Simulation summary

compound	symmetry	system	theory	magnetic moment [μB/atom]
chromium niobate	No. 119	biaxially strained by +2% in the (001) plane	r²SCAN	0.50